First-principles data

Si-N cleavage reaction in silicon nitride wet etching by aqueous HF2⁻ (model cluster SiF3-N(SiH3)2), 1 further explicit water, etchant at 1 mol/L, associative path by ωB97M-V/SMD//B3LYP-D4 (remark: this method missed its lab check; no saddle was found, so a constrained structure stands in for it; with so few waters the separated reactants lie too high, so the etchant seems too reactive) => electronic energy ΔE of the first TS (formation of the silicon-fluorine bond) with the isolated reactants as zero -23.7 kJ mol⁻¹
HF2⁻-induced Si-O bond cleavage of the Si(CH2SiH3)(OH)2-OSiH3 cluster (low-k film or silane monolayer model) in aqueous solution, 3 further explicit waters, etchant at 1 mol/L, associative path by ωB97M-V/SMD//B3LYP-D4 (remark: this method missed its lab check) => electronic energy ΔE of the first TS (formation of the silicon-fluorine bond) with the isolated reactants as zero -21.6 kJ mol⁻¹, adduct-intermediate electronic energy measured from the reactants at infinite separation -37.2 kJ mol⁻¹, ΔE(TS2, Si–O cleavage + H transfer) vs. separated reactants -14.5 kJ mol⁻¹
Si–N bond-breaking reaction of Si(NH2)F2-N(SiH3)2 (a cluster representing silicon nitride) with HF and H3PO4 in water, 3 further explicit waters, etchant at 1 mol/L, its parts already together, associative path by ωB97M-V/SMD//B3LYP-D4 (remark: this method missed its lab check; no saddle was found, so a constrained structure stands in for it) => electronic energy ΔE of the first TS (formation of the silicon-fluorine bond) with the isolated reactants as zero -32.6 kJ mol⁻¹
the aqueous cleavage of the Ge-Si bond of GeF3-SiH3 (a cluster model of SiGe) by water, 3 further explicit waters, in pure water, associative path by ωB97M-V/SMD//B3LYP-D4 (remark: this method missed its lab check) => electronic energy change from the isolated reactants to the first TS (germanium–oxygen bond formation and 2 hydrogen transfers) 8.6 kJ mol⁻¹, adduct-intermediate electronic energy measured from the reactants at infinite separation -43.1 kJ mol⁻¹, ΔE(TS2, Ge–Si cleavage + H transfer) vs. separated reactants 149.6 kJ mol⁻¹